Computed values

According to PET-OMAD-S+D3(BJ) (machine-learned potential), In<sub>2</sub>Ga<sub>2</sub>SSe<sub>3</sub> (space group Pm) (remark: without LO-TO splitting) has an ω<sub>max</sub>(Γ) of 301 cm^-1.
According to HSE, Nb8Fe (space group Fmmm) (remark: without LO-TO splitting) has an ω<sub>max</sub>(Γ) of 225 cm^-1.
At the DFT-LDA level, TlLiHgTe<sub>2</sub> (space group I-4m2) (remark: without LO-TO splitting) shows an ω<sub>max</sub>(Γ) of 269 cm^-1.
According to SevenNet-0 (machine-learned potential), As<sub>3</sub>Se<sub>3</sub>O (space group P6<sub>3</sub>/m) (remark: doubtful: it relaxed to a cell whose proportions differ from the given one's by over 8%; without LO-TO splitting) has an ω<sub>max</sub>(Γ) of 280 cm^-1.
According to DFT-LDA, GaBiTe<sub>2</sub> (space group R-3m) (remark: without LO-TO splitting) has an ω<sub>max</sub>(Γ) of 125 cm^-1.
According to PET-MAD-S 1.6 (machine-learned potential), Cs<sub>2</sub>HfClBr<sub>5</sub> (space group I4mm) (remark: without LO-TO splitting) has an ω<sub>max</sub>(Γ) of 289 cm^-1.
At the GGA-PBEsol level, Cd<sub>2</sub>Sn<sub>2</sub>AsSb<sub>3</sub> (space group C2) (remark: without LO-TO splitting) shows an ω<sub>max</sub>(Γ) of 205 cm^-1.
At the PET-OMat-S (machine-learned potential) level, Ti<sub>3</sub>Cr<sub>5</sub> (space group Im-3m) (remark: without LO-TO splitting) shows an ω<sub>max</sub>(Γ) of 281 cm^-1.
At the PET-MAD-S 1.6 (machine-learned potential) level, Na2CdZnF6 (space group Fm-3m) (remark: without LO-TO splitting) shows an ω<sub>max</sub>(Γ) of 564 cm^-1.
According to rVV10, C8H4N2S2 (space group P21/c) (remark: without LO-TO splitting) has an ω<sub>max</sub>(Γ) of 3136 cm^-1.
According to MACE-MPA-0 (machine-learned potential), NbMoO<sub>5</sub> (space group P4/nmm) (remark: without LO-TO splitting) has an ω<sub>max</sub>(Γ) of 801 cm^-1.
According to PET-OMat-S (machine-learned potential), MgW<sub>5</sub>Se<sub>8</sub> (space group F-43m) (remark: without LO-TO splitting) has an ω<sub>max</sub>(Γ) of 353 cm^-1.
According to GGA-PBEsol, CuNi<sub>2</sub>IO<sub>6</sub> (space group R3) (remark: without LO-TO splitting) has an ω<sub>max</sub>(Γ) of 537 cm^-1.
At the GGA-PBEsol level, NiCo<sub>2</sub>Al<sub>3</sub> (space group I4/mmm) (remark: without LO-TO splitting) shows an ω<sub>max</sub>(Γ) of 383 cm^-1.
According to MACE-MPA-0+D3(BJ) (machine-learned potential), P<sub>2</sub>OS<sub>2</sub> (space group C2/m) (remark: without LO-TO splitting) has an ω<sub>max</sub>(Γ) of 598 cm^-1.
At the rVV10 level, C<sub>4</sub>H<sub>12</sub>Br<sub>4</sub>CuN<sub>2</sub> (space group C2/c) (at a pressure of 3 GPa) (remark: without LO-TO splitting) shows an ω<sub>max</sub>(Γ) of 3140 cm^-1.